HgO (R3m), in the unit cell of CdO by r²SCAN → density of states N(E) averaged over approximately EF ± 0.2 eV 0.084 states/eV per atom